crystal; case; method; remark; result
loss of one F atom from adsorbed AlFI2 to the Al/Ir-terminated IrAl(110) surface, leaving AlI2* and F*; -; rev-vdW-DF2; this method puts whole depositions too far uphill; ΔE of reaction with adsorbates at infinite separation 1.37 eV
hydroxylated β-Ga2O3(010) (initially 5.8 terminal and 5.8 bridging OH/nm²) with 5.8 OH/nm² replaced by F; in-plane supercell area: 1.37 nm2; r2SCAN+rVV10; -; "mean Bader charge before modification of surface Ga bonded to 1 F of the added atoms 1.97 e; avg. Bader partial charge, surface Ga carrying 1 added F, after modification 2.02 e; pre-modification average Ga–O back-bond distance (bonds that remain unbroken) at surface Ga sites that bind 1 added F 1.904 angstrom; ⟨d(Ga–O)⟩ of the intact back bonds after modification for surface Ga bonded to 1 of the added F atoms 1.897 angstrom"